Calculated properties

Calculations on tetragonal La2CrRu3P4 in P-4m2 with DFT-PBEsol yield a total magnetic moment per atom of 0.24 μB/atom.